the CrMo3C4(100) surface in Imm2, no. 44 (4.3 Å thick layer) was studied in r2SCAN meta-GGA, where its density of states within about 0.2 eV of the Fermi energy equals 0.627 states/eV per atom.